First-principles data

## cluster of 3 Bi atoms on the bare TiC(100) surface, lowest flat-lying form
r²SCAN+rVV10 results
minimum Bi–Bi distance within the cluster: 3.13 angstrom
minimum distance to surface C atoms: 2.26 angstrom
cluster charge by Bader (QTAIM) partitioning: 0.38 e
net spin magnetization of the cluster by Hirshfeld partitioning: 0.0 Bohr magnetons
adhesion energy of the cluster to the support, without cluster relaxation energy (positive = attractive): 5.35 eV